Calculated properties

Formula  Case  Functional  Remark  Indium-115 quadrupolar coupling C_Q [MHz]  EFG tensor asymmetry
amorphous InGaZnO4  In atom (bonded to 5 O; 2.56 Å from the defect) at interstitial H (charge +1; as a hydroxyl; nearest metals Ga at 2.6 Å, In at 2.6 Å, Zn at 2.6 Å, Zn at 2.9 Å and Ga at 3.2 Å)  DFT (r2SCAN)  such values missed their lab check, which had only other elements; a learned potential made the glass; includes a lasting rearrangement of the glass  193  0.54